DFT results

Compound; Symmetry; Method; ρλ product along the least favorable axis [×10⁻¹⁶ Ω m²]; Degree of transport spin polarisation [%]
Y5Zn2Se2; Cmce; r²SCAN; 42.6; 28